Computed values

We ran r²SCAN on tetragonal Fe$_2$NiPt$_9$ (P4/mmm, tetragonal) and found that its formation enthalpy is -0.23 eV per atom. We ran r²SCAN on monoclinic AgAuPd (C2/m, monoclinic) and found that its formation enthalpy is -0.09 eV per atom. When Fe2(OH)3Cl (C2/m) is calculated with r2SCAN+U, the formation enthalpy is -1.29 eV per atom. We ran r²SCAN on orthorhombic Ga$_2$Pd$_3$Sr$_3$ (Cmcm, orthorhombic) and found that its formation enthalpy is -0.67 eV per atom. When orthorhombic LaPRh$_2$ (Cmcm, orthorhombic) is calculated with r²SCAN, the formation enthalpy is -1.16 eV per atom. We ran r²SCAN on MgMn4S8 (R-3m) and found that its formation enthalpy is -0.94 eV per atom. We ran r2SCAN+rVV10 on monoclinic C$_9$H$_9$BrO (P2$_1$/c, monoclinic) and found that its formation enthalpy is -0.14 eV per atom. We ran r²SCAN on tetragonal O$_2$Pu$_2$Te (I4/mmm, tetragonal) and found that its formation enthalpy is -2.92 eV per atom. When cubic EuGdH$_6$Ru (F$\bar{4}$3m, cubic) is calculated with r²SCAN, the formation enthalpy is -0.61 eV per atom. When monoclinic Cl$_6$CuSr$_2$ (P2$_1$/c, monoclinic) is calculated with r2SCAN+U+rVV10, the formation enthalpy is -2.15 eV per atom. When orthorhombic Ho$_3$Os (Pnma, orthorhombic) is calculated with r²SCAN, the formation enthalpy is -0.32 eV per atom. When triclinic C$_{14}$H$_9$Cu$_2$N$_5$S$_2$ (P$\bar{1}$, triclinic) is calculated with r2SCAN+rVV10, the formation enthalpy is 0.03 eV per atom. When TaFe2 (P63/mmc) is calculated with r²SCAN, the formation enthalpy is -0.08 eV per atom. Experiment gives TaFe2 (P63/mmc) a formation enthalpy of -57.8 kJ/mol. We ran r²SCAN on monoclinic Cu$_7$Ga$_3$La$_2$ (P2/m, monoclinic) and found that its formation enthalpy is -0.34 eV per atom. We ran r²SCAN on rhombohedral CuMg$_3$Pd$_4$ (R$\bar{3}$m, rhombohedral) and found that its formation enthalpy is -0.59 eV per atom. When HfV2F8 (C2/m) is calculated with r2SCAN+U, the formation enthalpy is -3.44 eV per atom.